Computed values

* interfacial H in the Cu(111)/Si3N4(0001) coincidence interface (beta polymorph of Si3N4), most stable interstitial site, solute density one per 0.50 nm², cells matched 9:1 at the surfaces, in-plane twist 0°, Si3N4 strains -0.3% and -0.3%: r2SCAN (remark: not checked against measurements; an idealized interface, with no sites tried inside the Si3N4) solute segregation energy, referenced to an interstitial site in bulk Cu (negative values favour segregation) -0.46 eV
* gas-phase reaction RhI3 + SiH4 → RhHI2 + SiH3I: PBE0-D3(BJ) (remark: not checked against measurements; a ground state's spin is unsure) ΔH(298 K) of reaction -13.4 kJ mol⁻¹, entropy change of the reaction at 298 K and 1 bar 30 J/(mol K)
* Si3Ge (P-4m2) with Sb on 4.17% of the Si sites (1.5×10²¹ cm⁻³), ordered alloy, periodic array of neutral dopants, site beside 2 Si and 2 Ge, at the undoped r2SCAN lattice, site symmetry mm2, no spin-orbit coupling: TASK on r²SCAN geometries (remark: the same calculation in HSE06 missed its lab check; another form is close in energy, and other methods may prefer it) conductivity effective mass along c (pristine host, rigid-band model, same electron density) 0.487 m₀, m_opt,⊥c (undoped host, RBA, matched electron concentration) 0.438 m₀
* the reaction Ru(Me-amd)* → Ru* + Me-amd* on Ru(10-11), Me-amd: N,N'-dimethylacetamidinate: rev-vdW-DF2 breaking Ru-N bond distance at the TS 3.05 Å, absolute value of the transition-state imaginary frequency, frozen slab 44 1/cm, Q_ads^TS (Bader, net) -0.45 e, ZPE(TS) − ZPE(reactant state) 0.00 eV
* the gas-phase reaction SnH3(NEt2) → SnH2(NEt2) + H: ωB97M-V//PBE0-D3(BJ) ΔH_diss(298 K) of the bond 299.1 kJ mol⁻¹, reaction Gibbs free energy at 298 K and 1 bar 265 kJ mol⁻¹, reaction Gibbs free energy at 500 K and 1 bar 241 kJ mol⁻¹, reaction Gibbs free energy at 700 K and 1 bar 216 kJ mol⁻¹
* F-for-O substitution in amorphous In-Zn oxide with 1 In to every 1 Zn, site-averaged: r2SCAN (remark: a learned potential made the glass; not checked against measurements; some sites trap no further electrons; some of its traps are shallow in r2SCAN, and may ionise in a larger cell) E_CBM - E(1+/1−) -1.28 eV
* glassy InGaZnO4, O atom (bonded to 2 In, 1 Ga and 1 Zn; 2.72 Å from the defect) at an O vacancy holding two H (charge 0; as two H on metals; the missing O was bonded to 1 Ga and 3 Zn; nearest metals Zn at 1.7 Å, Zn at 1.9 Å, Zn at 2.5 Å, Ga at 3.1 Å and In at 3.4 Å): r2SCAN (remark: not checked against measurements; a learned potential made the glass; with the core hole its sign may differ) initial-state chemical shift of the O 1s binding energy from its mean in the defect-free film 0.49 eV, initial-state chemical shift of the O 1s XPS binding energy from the same atom's defect-free value -0.03 eV
* cleavage of the Si–Sn bond by HF in water for the SiH2(OH)-SnH3 cluster model of SiGeSn, 3 additional explicit H₂O, etchant at 1 mol L⁻¹, associative reaction path: ωB97M-V/SMD//B3LYP-D4 (remark: this method missed its lab check) activation free energy at 25 °C (largest rise from the reactants or any earlier minimum) 55.9 kJ mol⁻¹, base-10 logarithm of the per-bond Eyring rate in s⁻¹ at 25 °C and an etchant concentration of 1 mol L⁻¹ 3.0, base-10 logarithm of the second-order rate constant per bond in L/(mol·s) from the Eyring equation at 25 °C and infinite dilution 3.0
* surface reaction AlBrCl3* → AlBrCl2* + Cl* on the Al-terminated γ-TiAl(110) surface: harmonic transition-state theory on RPBE//rev-vdW-DF2 (remark: DFT didn't follow the whole path) log10 k_fwd (s⁻¹) at 200 °C 4.3, log10 k_fwd (s⁻¹) at 300 °C 5.8, log10 k_fwd (s⁻¹) at 400 °C 6.9, log10 kb (s⁻¹ per site, unit coverages) at 300 °C 2.2
* OH-terminated amorphous SiO2 (4.1 OH nm⁻²), RuO4 adsorbed on a full inhibitor layer of HCOOH (bound by HCOOH + OH* → CHO2* + H2O; 4.1 per nm²), A = 1.45 nm² per cell: transition-state theory on rev-vdW-DF2//r²SCAN+rVV10 (remark: not checked against measurements; one patch of a glass that a learned potential made; the slab has a lower form; with estimated vibrations) Arrhenius E_des for intact molecular desorption at 250 °C 0.37 eV, log10(k_des/s⁻¹) for molecular desorption at 150 °C 10.9, log10(k_des/s⁻¹) for molecular desorption at 250 °C 11.8, log10(k_des/s⁻¹) for molecular desorption at 350 °C 12.4
* glassy Ga2O3, Ga atom (bonded to 5 O; 3.87 Å from the defect) at an O vacancy (charge 0; the missing O was bonded to 3 Ga; nearest metals Ga at 1.7 Å, Ga at 1.9 Å, Ga at 3.1 Å, Ga at 3.2 Å and Ga at 3.7 Å): r2SCAN (remark: not checked against measurements; a learned potential made the glass; includes a lasting rearrangement of the glass; with the core hole its sign may differ) initial-state chemical shift of the Ga 1s binding energy from its mean in the defect-free film -0.16 eV, initial-state chemical shift of the Ga 1s XPS binding energy from the same atom's defect-free value -0.26 eV
* Sn(C3H4N2)(H2O)3²⁺ (aq), distorted seesaw, singlet, ligand bound by 1 ring N, protonated at ring N; ligand, in any protonation state: pyrazole: ωB97M-V/SMD//B3LYP-D4 with no outer waters IAO partial charge of Sn 1.23 e, intrinsic atomic orbital charge on the pyrazole ligand 0.29 e, mean IAO partial charge on the H₂O ligands 0.16 e, net atomic charge of the most positive H from IAO population analysis 0.447 e
* gas-phase reaction PH2(iBu) → PH2 + iBu: r²SCAN-D4//PBE0-D3(BJ) ΔH_diss(298 K) of the bond 265.4 kJ mol⁻¹
* Si4O5N2 with an amorphous structure, reaction Si-N + NH3 → Si-NH2 + H-N of one molecule with one Si-N bond, attack on Si bonded to 2 O and 2 N, at one 1.81 Å bond chosen for a low-energy TS, the leaving N linking 3 Si with angles of 86° and 150° to that bond: r²SCAN+rVV10 (remark: this method missed its lab check on reaction energies; a learned potential made the glass) ΔEr with respect to the isolated gas molecule and the empty glass host (exothermic if < 0) -0.41 eV
* amorphous mixed oxide of indium, gallium and zinc in the atomic proportions 10:1:1, O atom (neighbours In at 2.13 Å (which has 5 O), In at 2.15 Å (6 O), In at 2.19 Å (5 O), Zn at 2.24 Å (4 O)), no defects, quench #2, broadening = 1 eV, energy calibrated to expt. ZnO peak: LAK with a full core hole on r²SCAN geometries (remark: such values missed their lab check; a learned potential made the glass) oxygen K-edge photoabsorption onset (defined by σ reaching 0.25 Mb) 531.57 eV, centroid energy of the O K-edge absorption spectrum between 528 and 548 eV 538.20 eV, energy position of peak 1 of 3 in the O K-edge X-ray absorption near-edge structure 533.8 eV, hν at the 2nd of 3 O K-edge absorption maxima 537.4 eV, O K-edge absorption peak energy (3rd of 3 peaks) 543.3 eV
* GaAs in F-43m, in shear on (110) along [001], other stresses relaxed: r2SCAN true shear stress at a shear strain of 1.4% 0.85 GPa, true shear stress at a shear strain of 3.5% 2.11 GPa, true shear stress at a shear strain of 7% 4.18 GPa, true shear stress at a shear strain of 10.5% 6.24 GPa, true shear stress at a shear strain of 14% 8.24 GPa, true shear stress at a shear strain of 17.5% 10.0 GPa